First-principles data

Task: estimate the TASK result for N on O's site near the interface of amorphous HfO2 on amorphous InGaZn4O7 (0.7 Å into the amorphous HfO2 from interface 2, at a site bonded to 3 Hf) (remark: one site in one model; a metastable level in HSE06; not converged with the cell's size; the same calculation in HSE06 missed its lab check).
Answer: trap energy ET − EV for the +1/0 transition, with respect to the a-InGaZn4O7 valence band 1.49 eV